First-principles data

Zn3CdSe3Te (Pmm2, #25), +2.4% strain along [010], no Poisson relaxation by HSE06 -> computed E_g^dir 1.643 eV, E(ε) − E(0) 4.186 meV atom⁻¹, applied uniaxial stress (σ > 0 for tension) 2.109 GPa
Pb5S2Se2Te (R3m, #160), uniaxial [0001] strain of +2% by HSE06 -> computed E_g^dir 0.973 eV, E(ε) − E(0) 1.554 meV atom⁻¹, applied uniaxial stress (σ > 0 for tension) 0.766 GPa